Computed values

Formula & Symmetry & System & Functional & Remark & Result & experiment \\
\hline
Hf$_2$MoPt & #225 & - & rMS-RPBEl & - & formation energy per atom -0.67 eV per atom & - \\
Zn$_2$BiSbO$_6$ & #148 & - & SevenNet-0 (machine-learned potential) & - & formation energy per atom -1.40 eV per atom & - \\
VTiCN & #160 & under an applied pressure of 7.5 GPa & r2SCAN+rVV10 & - & D(E) averaged from about 0.2 eV below to about 0.2 eV above E$_F$ 0.396 states/eV per atom; average Fermi velocity 4.527 10⁵ m/s & - \\
K5H4F & R-3m & - & r2SCAN+D3(BJ) & - & m$_e$* 0.56 m₀ & - \\
VS$_2$ (vanadium disulfide) & #166 & - & PBEsol+SOC & - & D(E) averaged from about 0.2 eV below to about 0.2 eV above E$_F$ 0.626 states/eV per atom; largest atomic spin magnetic moment 0.465 μ_B; maximum absolute local orbital moment 0.005 μ_B & - \\
Cs2PoBrCl5 & I4mm, tetragonal & +3% biaxial strain in the (100) plane, other dimensions held & DD-r2SCANH & - & theoretical bandgap 5.39 eV & - \\
rock-salt lead telluride & #225 & - & DFT-PBEsol & - & polycrystalline P-wave velocity 3.124 km/s; polycrystalline transverse sound velocity 1.806 km/s; θ$_D$^el 185.3 K & longitudinal speed of sound = 2900 m/s, or 2.9 km/s (NaCl type), transverse speed of sound = 1600 m/s, or 1.6 km/s (NaCl type), Debye temperature = 125 K (cubic, single crystal) \\
Ag2B & P63/mmc & - & SevenNet-0 (machine-learned potential) & - & lowest optical phonon frequency at Γ (imaginary shown as negative) -36.12 1/cm & - \\
Cs$_2$B$_2$ZrO$_6$ & #166 & - & optB88-vdW & doubtful: it relaxed to a cell whose proportions differ from the given one's by over 8% & volume 15.4 A^3/atom & - \\
Cd$_5$Hg$_2$S$_6$Se & #44 & - & Stillinger-Weber (force field) & - & volume 25.3 A^3/atom & - \\
trigonal MoWTa2P4 & P3m1, trigonal & - & DFT (LDA) & doubtful: it includes the strain energy of another functional's geometry & formation energy per atom -0.79 eV per atom & - \\
Mg$_2$Cu$_3$In & #65 & - & DFT (r2SCAN) & - & volume 15.5 A^3/atom & - \\
SnTiO3 & P21/m & - & TASK & - & theoretical minimum direct band gap 2.921 eV & - \\
BaSc2As2 & I4/mmm & - & DFT-PBEsol & - & bulk modulus K 45 GPa & - \\
Ir$_2$PtNi & #119 & -0.75% biaxial strain parallel to (001) & PET-OMat-S (machine-learned potential) & - & strain energy per atom 2.073 meV per atom; average of the two in-plane principal stresses (tension taken as positive) -3.246 GPa & - \\
Ti$_2$ZnGe & #123 & - & DFT (r2SCAN) & - & D(E) averaged from about 0.2 eV below to about 0.2 eV above E$_F$ 0.615 states/eV per atom; average Fermi velocity 4.215 10⁵ m/s & - \\